Simulation summary

compound  space group  case  theory  remark  ⁹¹Zr anisotropic hyperfine coupling constant b (A∥ = a + 2b) [MHz]
monoclinic zirconia  P21/c, No. 14  defect pair of Nb on the Zr site and Ga on the Zr site, charge +1, spin 1/2, about C1 symmetry, nucleus: Zr with 7 O at 2.04 to 2.31 Å, 2.31 Å from the atom with the most spin  DD-PBE0 on HSE06 geometries  a lower, rearranged state exists; the isotropic part lacks core polarization  0.56